Calculations on Al(CH₃)₃ adsorbed on the CO-precovered (8.5 nm⁻²), Al/Ni-terminated NiAl(110) surface (lateral cell area: 0.94 nm²) with rev-vdW-DF2 (remark: a rough estimate, and no saddle) yield a barrier to passage of the molecule through the surface layer, measured from the gas phase of 1.17 eV.